HSE06-D3(BJ)//r²SCAN+rVV10 with a ωB97M-V cluster correction gives the reaction SnH2* → Sn* + H2(g) (elimination from an adsorbed fragment; the group's H leaves with one of its own H atoms) bridging neighbouring atoms of two dimers in one row (Si and Si) on silicon (001)-2x1 passivated with hydrogen except at the sites involved (lateral cell size 2.36 nm²) (remark: not checked against measurements) an activation energy of 1.84 eV and an E$_{a}$,rev (from adsorbed products) of 1.30 eV.